We ran GGA-PBEsol on SrPbGe2O6 [P4/mmm] (+0.75% uniaxial strain along [001]) and found that its mean strain normal to the load axis is -0.211 %.
When SrZrO3 [Pnma] (-1% uniaxial strain along [010]) is calculated with r²SCAN, the longest Sr bond length in the first coordination shell is 2.912 Å and the mean strain normal to the load axis is 0.246 %.
We ran GGA-PBE on GeSi2N4 [Cc] (-0.8% uniaxial strain along [100]) and found that its unit-cell parameter a is 6.525 Å, its b lattice parameter is 9.419 Å, its length of lattice vector c is 5.716 Å, its D_calc is 4.249 g cm⁻³, its mean nearest-neighbour (NN) spacing is 1.760 Å and its distance from silicon to the closest atom in its first coordination shell is 1.726 Å.
When FeNi [R-3m] is calculated with r²SCAN (remark: doubtful: it includes the strain energy of another functional's geometry), the E_form is 0.02 eV/atom.
We ran r²SCAN on Si7Ge3Sn4 [R3m] (at 3 GPa) and found that its near-Fermi-level density of states (DOS, window half-width ≈ 0.4 eV) is 0.098 states/eV per atom.
When In2GaAlSe6 [P-6m2] is calculated with PW91, the E_form is -0.48 eV/atom.
When WMoS3Se [P3m1] (-1% biaxial strain in the (0001) plane) is calculated with GFN1-xTB (tight binding), the effective mass of electrons is 0.94 m0.
We ran CHGNet 0.3.0 (machine-learned potential) on Hf2CN [R-3m] (-0.5% uniaxial strain along [100]) and found that its energy difference ΔE with respect to the unstrained lattice is 0.238 meV atom⁻¹ and its σ_uniaxial (tensile > 0) is -1.164 GPa.
When BaSrHf2O6 [P4/mmm] (+4.5% shear strain between [110] and [001]) is calculated with PBE0@PBE, the computed band gap is 5.91 eV.
When InGa3Te4 [P3m1] is calculated with PET-MAD-S 1.6+D3(BJ) (machine-learned potential), the GH is 15.61 GPa, the VRH Young's modulus is 38.80 GPa, the C11 is 69.31 GPa, the C12 is 19.99 GPa, the C13 is 9.55 GPa and the C33 is 30.76 GPa.
We ran r²SCAN on CaMgZnN2 [P2/c] and found that its directional harmonic mean hole mass ⟨1/mh*⟩⁻¹ is 0.448 m0.
When KGaSiO4 [P63] is calculated with WC, the directional harmonic mean hole mass ⟨1/mh*⟩⁻¹ is 2.485 m0.
We ran MACE-MPA-0+D3(BJ) (machine-learned potential) on 1T-SnSe2 [P-3m1] (+0.5% uniaxial strain along [1-100]) and found that its energy difference ΔE with respect to the unstrained lattice is 0.154 meV atom⁻¹ and its σ_uniaxial (tensile > 0) is 0.387 GPa.
We ran GGA-PBE on AuAlO2 [R-3m] and found that its E_form is -1.58 eV/atom.
We ran LDA on TiMo [Pmm2] (remark: doubtful: it includes the strain energy of another functional's geometry) and found that its E_form is -0.09 eV/atom.
We ran MACE-MPA-0 (machine-learned potential) on L12 ScPt3 [Pm-3m] and found that its lowest optical phonon frequency at Γ (imaginary shown as negative) is 109.9 cm^-1.
We ran MACE-MPA-0 (machine-learned potential) on Ta3Cr3C4 [P3m1] and found that its E_form is -0.29 eV/atom.
We ran GGA-PBEsol on AlHf2NbO8 [Cmm2] and found that its cell volume per atom is 11.3 Å³ per atom.
We ran MACE-MPA-0 (machine-learned potential) on Pt4P7Sb [R3] and found that its GH is 91.05 GPa, its VRH Young's modulus is 232.2 GPa, its C11 is 303.5 GPa, its C12 is 117.8 GPa, its C13 is 114.5 GPa and its C33 is 253.2 GPa.
We ran r²SCAN on VWSi4 [C2/m] (+3% uniaxial strain along [010]) and found that its cell volume per atom is 13.2 Å³ per atom.
When VZrTi2Si8 [Amm2] is calculated with LDA, the near-Fermi-level density of states (DOS, window half-width ≈ 0.4 eV) is 0.390 states/eV per atom.
When TmV4Al8 [I4/mmm] is calculated with GGA-PBE, the cell volume per atom is 16.5 Å³ per atom.
We ran GGA-PBE on B4AsSb3 [P-4m2] and found that its directional harmonic mean hole mass ⟨1/mh*⟩⁻¹ is 0.210 m0.
We ran GGA-PBEsol on GeSiC2 [R3m] (on the lattice of SnSiC2) and found that its lowest optical phonon frequency at Γ (imaginary shown as negative) is 201.4 cm^-1.
We ran PET-OMat-S (machine-learned potential) on Y3Hf3CoHg2 [Amm2] and found that its lowest optical phonon frequency at Γ (imaginary shown as negative) is 37.79 cm^-1.
We ran GGA-PBE on MgZn3Se4 [P3m1] and found that its cell volume per atom is 24.3 Å³ per atom.
When Ge3N4 [I-43d] (on the lattice of Zr3N4) is calculated with MACE-MPA-0 (machine-learned potential), the lowest optical phonon frequency at Γ (imaginary shown as negative) is 139.8 cm^-1.
When WMoSeTe3 [P3m1] (+0.5% biaxial strain in the (0001) plane) is calculated with rev-vdW-DF2, the directional harmonic mean hole mass ⟨1/mh*⟩⁻¹ is 1.416 m0, the energy difference ΔE with respect to the unstrained lattice is 0.565 meV atom⁻¹ and the average in-plane normal stress (+ tensile, − compressive) is 0.814 GPa.
When PbZnSSe [Pmm2] is calculated with LDA, the cell volume per atom is 26.6 Å³ per atom.
When PbSi4C5 [R3m] is calculated with WC, the computed band gap is 0.32 eV.
We ran rigid-ion Morse (force field) on argutite (GeO2) (+0.8% biaxial strain in the (001) plane) and found that its energy difference ΔE with respect to the unstrained lattice is 1.815 meV atom⁻¹ and its average in-plane normal stress (+ tensile, − compressive) is 3.802 GPa.
When ScAlN2 [P4/mmm] is calculated with PW91 (remark: doubtful), the mean clamped-ion dielectric constant is 9.252 and the directionally averaged long-wavelength refractive index is 3.042.